Computed values

Calculations on the etch step Cl2(g) → 2 Cl (each on 1 Ge) (Cl2 breaking its Cl-Cl bond) on bare Ge(111), with adatoms and rest atoms (2×2) (1.66 nm² supercell) with r²SCAN+rVV10 yield a change Δp in the outward component of the cell's electric dipole moment from the starting surface to the final state with products adsorbed of -0.42 e Å.
With r²SCAN+rVV10, we obtain for the etch step *Zn + *OH + HF(g) + HF(g) → *Zn-F + HF(g) + H2O(g) (HF turning OH into H2O, with a second HF as the proton's relay) on ZnO(0001) (wurtzite), hydroxylated with 5.6 bridging OH/nm² (1.08 nm² supercell) (remark: the polar slab has an unscreened field; the saddle covers only a later part of the step) a Δμ⊥ per cell (initial surface → TS, outward positive) of -0.53 e Å.
Calculations on the reaction O-H* + ZrCl4 → O-ZrCl3* + HCl (first ligand exchange) on hydroxylated C-type (bixbyite) In2O3(111) with 3.4 bridging OH per nm² (1.78 nm² surface cell) with r²SCAN+rVV10 yield a difference in surface-normal dipole per cell, reacted surface without any gaseous product minus the step's starting surface (positive towards the vacuum) of -0.87 e Å.
With r²SCAN+rVV10, we obtain for the etch step (*N)(*O)2SiF + HF(g) + NH3(g) → (*N)(*O)SiF2 + *OH + NH3(g) (HF breaking the Si-O back bond, with NH3 as the proton's relay) on amorphous Si2N2O with 1.7 NH2, 3.4 OH and 3.4 NH per nm² (at the Si that starts bonded to F at 1.59, O at 1.62, O at 1.62 and N at 1.70 Å, whose 1.62 Å bond breaks, 1.18 nm² cell) (remark: one patch of a glass that a learned potential made; one site of one small amorphous model; the saddle covers only a later part of the step; the surface is metastable, as it has a lower form) a Δμ⊥ per cell (initial surface → TS, outward positive) of 0.17 e Å, a Hirshfeld (stockholder) charge of the reacting oxygen atom in the activated complex of -0.23 e, a Hirshfeld (stockholder) charge of the reacting silicon atom in the activated complex of 0.54 e, a Hirshfeld (stockholder) charge of the reacting fluorine atom in the activated complex of -0.19 e and a Hirshfeld (stockholder) charge of the reacting nitrogen atom in the activated complex of -0.22 e.